{"formula": "strontium magnesium iridium silicide SrMg₂Ir₄Si₄", "sg": "I-42m", "case": "pressurized to 7.5 GPa", "xc": "DFT (r2SCAN)", "calculated bandgap energy [eV]": 0.00}
{"formula": "intermetallic Co₂CuIn₂", "sg": "I4/mmm", "xc": "PET-OMat-S (machine-learned potential)", "cell volume per atom [Å3/atom]": 15.3}
{"formula": "barium strontium tin oxide Ba₂SrSn₂O₇", "sg": "I4/mmm", "case": "pressurized to 10 GPa", "xc": "hybrid DFT (HSE06)", "calculated smallest direct gap [eV]": 4.992}
{"formula": "lithium zinc gallium sulfide LiZn₂GaS₄", "sg": "I-42m", "case": "-2.4% biaxial (100) strain at constant perpendicular cell length", "xc": "B1WC", "calculated bandgap energy [eV]": 3.75}
{"formula": "BaSrCaPbSe₄", "sg": "P1", "xc": "DFT (PBEsol)", "remark": "doubtful: it relaxed to a cell whose proportions differ from the given one's by over 8%", "cell volume per atom [Å3/atom]": 29.8}
{"formula": "intermetallic Cd₅Sn₃", "sg": "P4/mmm", "xc": "DFT (r2SCAN)", "ρ_calc [g/cm^3]": 7.911, "mean NN distance [Å]": 3.171, "lattice constant a [Å]": 3.257, "unit-cell edge length c [Å]": 18.17, "average distance from the Cd site to its 12 nearest neighbors [Å]": 3.223}
{"formula": "LaAu2GaO4", "sg": "C2/m", "xc": "hybrid DFT (HSE06)", "cell volume per atom [Å3/atom]": 15.6}
{"formula": "strontium ruthenium germanide SrRu₂Ge₂", "sg": "I4/mmm", "xc": "MS2", "cell volume per atom [Å3/atom]": 19.0}
{"formula": "sodium chloride NaCl", "sg": "R3m", "xc": "DFT (r2SCAN)", "hole conductivity effective mass (directional harmonic mean) [mₑ]": 2.272}
{"formula": "plutonium sulfide PuS", "sg": "Pm-3m", "xc": "DFT (r2SCAN)", "remark": "doubtful; without LO-TO splitting", "top zone-centre optical mode [cm-1]": 165}
{"formula": "AgCuCdSiSe₄", "sg": "I-4", "xc": "DFT (r2SCAN)", "shear modulus (VRH average) [GPa]": 19.92, "E_VRH [GPa]": 53.90, "elastic constant C11 [GPa]": 81.30, "elastic constant C12 [GPa]": 54.77, "elastic constant C13 [GPa]": 51.97}
{"formula": "intermetallic MnIrCoAl", "sg": "P4/nmm", "case": "+2.4% uniaxial deformation along [001], cell otherwise fixed", "xc": "DFT (r2SCAN)", "calculated bandgap energy [eV]": 0.00}